Simulation summary

Zn4OTe3 (space group P-43m, No. 215) by r²SCAN -> cell length a 5.724 angstrom, calculated density 5.846 g/cm³, mean nearest-neighbor separation 2.289 angstrom, minimum distance from O to its nearest neighbors 2.079 angstrom, first-shell O bond distance (max.) 2.079 angstrom